First-principles data

Zn3Sb2 [#12]
functional: r2SCAN
shortest distance from Sb to its first shell of neighbours: 2.580 Å
longest distance from Sb to its first shell of neighbours: 3.433 Å